ordered Mg0.375Zn0.625O (Pm) (biaxial ε_∥ = +2%, (001) plane) was studied in rigid-ion Morse (force field), where its volume equals 12.3 Å³/atom.
A 2D form of ordered Hf0.5Ti0.5SSe (+1% uniaxial strain along the shortest lattice vector) was studied in PW91, where its electron affinity equals 5.44 eV.